Crystal, Space group, Theory, ⟨ε2^inter⟩ (800–2500 nm)
Sc3Cu4Ge4, Immm, r2SCAN, 21
Ac3Al4Si6, #164, r2SCAN, 22
Ca3AgAl3Ge2, #189, r2SCAN, 22
LaZrP2, #166, r2SCAN, 7.1
Hf4GaC2Se, #187, r2SCAN, 28
Ca5Cu2Ga, #140, r2SCAN, 36
SnNb5Se8, C2/m, r2SCAN, 24
BaIrSn3, #107, r2SCAN, 35
ScVC2, P63/mmc, r2SCAN, 23
BaPtBi3, #31, r²SCAN+rVV10, 33
Sr2RhAs2, #12, r²SCAN+rVV10, 17
Pd15CuBi4, #123, r2SCAN, 50
Th4GeAsS2, #10, r²SCAN+rVV10, 26
NbPt2Cu, #139, r2SCAN, 34
HfTiRh, #123, r2SCAN, 43
La2PdTe, #63, r²SCAN+rVV10, 26
MnIrO4, #65, r²SCAN+U, 8.9
NbRuPt, Cmcm, r2SCAN, 51
TiBiSb, #69, r2SCAN, 37
nickel digermanide, #64, r2SCAN, 34
PtAu6Zn, #139, r2SCAN, 17
HfTa2Sb, #63, r2SCAN, 38
Pd6Sb2Se, #189, r2SCAN, 37
Sc3RuGa3Ge2, #189, r2SCAN, 20